First-principles data

Task: estimate the r²SCAN result for an O atom (bonded to 1 In, 1 Ga and 2 Zn; 3.81 Å from the defect) at interstitial H (charge +1; as a hydroxyl; nearest metals Zn at 2.2 Å, In at 2.6 Å, Ga at 2.7 Å, In at 2.8 Å and Ga at 2.9 Å) in amorphous InGaZnO$_{4}$ (remark: not checked against measurements; a learned potential made the glass; without the cell's charged background, about 0.2 eV higher per unit of positive charge; with the core hole its sign may differ).
Answer: initial-state O 1s binding energy relative to the average for oxygen in the defect-free film -0.67 eV and initial-state O 1s core-level binding energy shift relative to the same atom in the defect-free structure 0.11 eV